Simulation summary

| compound | symmetry | theory | ε″ (interband, 0.5 eV) | ε″ (interband, 0.75 eV) | ε″ (interband, 1 eV) | ε″ (interband, 1.25 eV) | ε″ (interband, 1.5 eV) | ε″ (interband, 2 eV) |
|---|---|---|---|---|---|---|---|---|
| tetragonal dinickel boride | I4/mcm | r2SCAN | 39 | 27 | 29 | 26 | 22 | 21 |